G0W0+BSE gives PbIn2F4 in I4/mmm a spectral reflectance at 589 nm of 21.60 % and a refractive index n (λ = 589 nm) of 2.737.
r²SCAN+rVV10 gives InAlSc4Si4 in P4/m a spectral reflectance at 589 nm of 52.29 %, a refractive index n (λ = 589 nm) of 3.880, an Im(ñ) at 589 nm of 2.952, a refractive index n (λ = 193 nm) of 1.577 and an Im(ñ) at 193 nm of 2.412.
DFT-PBEsol gives Al2Mo3 in P4/mbm (under an applied pressure of 10 GPa) a spectral reflectance at 589 nm of 47.93 %, a refractive index n (λ = 589 nm) of 3.864, a refractive index n (λ = 193 nm) of 1.484 and an Im(ñ) at 193 nm of 1.802.
r²SCAN-L gives D022 Al3V (shear strain of +2.4% between the [100] and [001] directions) a spectral reflectance at 589 nm of 55.79 %, a refractive index n (λ = 589 nm) of 5.310, an Im(ñ) at 589 nm of 2.869, a refractive index n (λ = 193 nm) of 0.944 and an Im(ñ) at 193 nm of 3.130.
DFT-PBEsol gives In4AgTa5 in P4/mmm a spectral reflectance at 589 nm of 50.51 %, a refractive index n (λ = 589 nm) of 2.697, an Im(ñ) at 589 nm of 2.852, a refractive index n (λ = 193 nm) of 1.802 and an Im(ñ) at 193 nm of 2.832.
LAK gives Ca2IrO4 in I4/mmm a spectral reflectance at 589 nm of 10.85 %, a refractive index n (λ = 589 nm) of 1.953, an Im(ñ) at 589 nm of 0.206, a refractive index n (λ = 193 nm) of 2.763 and an Im(ñ) at 193 nm of 1.071.
DFT (r2SCAN) gives Ga3Al3N5P in Pmm2 (-1.5% uniaxial strain along [010]) a spectral reflectance at 589 nm of 17.20 %, a refractive index n (λ = 589 nm) of 2.413, an Im(ñ) at 589 nm of 0.091, a refractive index n (λ = 193 nm) of 2.713 and an Im(ñ) at 193 nm of 1.758.
SCAN+rVV10 predicts that Bi2Ti3TaP2 in P3m1 has a spectral reflectance at 589 nm of 48.57 %, a refractive index n (λ = 589 nm) of 3.263, an Im(ñ) at 589 nm of 2.684, a refractive index n (λ = 193 nm) of 1.725 and an Im(ñ) at 193 nm of 2.362.
DFT-PBEsol gives Ni2Pd2TiZr2As4 in Pm (ε_biax = +3% in the (001) plane) a spectral reflectance at 589 nm of 51.17 %, a refractive index n (λ = 589 nm) of 3.610, an Im(ñ) at 589 nm of 2.885, a refractive index n (λ = 193 nm) of 1.790 and an Im(ñ) at 193 nm of 2.150.
SCAN gives Pd2IrTi3Ge2Si in Amm2 a spectral reflectance at 589 nm of 48.53 %, a refractive index n (λ = 589 nm) of 3.469, an Im(ñ) at 589 nm of 2.643, a refractive index n (λ = 193 nm) of 1.730 and an Im(ñ) at 193 nm of 2.105.
optB86b-vdW predicts that Mo3CrC2N2 in P-6m2 has a spectral reflectance at 589 nm of 61.21 %, a refractive index n (λ = 589 nm) of 3.665, an Im(ñ) at 589 nm of 4.004, a refractive index n (λ = 193 nm) of 2.276 and an Im(ñ) at 193 nm of 2.518.
DFT (r2SCAN) gives SnLa2BaO6 in P4/mmm a spectral reflectance at 589 nm of 2.936 %, a refractive index n (λ = 589 nm) of 1.094, an Im(ñ) at 589 nm of 0.351, a refractive index n (λ = 193 nm) of 2.082 and an Im(ñ) at 193 nm of 0.483.
DFT (r2SCAN) predicts that Ca2AlGaN2 in P4mm (on the lattice of Ca2InGaN2) has a spectral reflectance at 589 nm of 18.68 %, a refractive index n (λ = 589 nm) of 2.205, an Im(ñ) at 589 nm of 0.757, a refractive index n (λ = 193 nm) of 1.234 and an Im(ñ) at 193 nm of 1.580.
DFT (r2SCAN) predicts that V2MoBaO8 in P-3m1 (remark: doubtful: two programs disagree under PBEsol) has a spectral reflectance at 589 nm of 14.09 %, an Im(ñ) at 589 nm of 0.798 and an Im(ñ) at 193 nm of 0.914.
DFT (r2SCAN) gives Ti3TaC2Ge2 in Pmm2 (uniaxially strained by +1.6% along [001]) a spectral reflectance at 589 nm of 46.55 %, a refractive index n (λ = 589 nm) of 3.608, an Im(ñ) at 589 nm of 2.401, a refractive index n (λ = 193 nm) of 1.587 and an Im(ñ) at 193 nm of 2.404.
r²SCAN+D3(BJ) gives Pt2Ta2HfS10 in C2/m (under an applied pressure of 1.5 GPa) a spectral reflectance at 589 nm of 37.60 %, a refractive index n (λ = 589 nm) of 3.222, an Im(ñ) at 589 nm of 1.682, a refractive index n (λ = 193 nm) of 2.074 and an Im(ñ) at 193 nm of 1.578.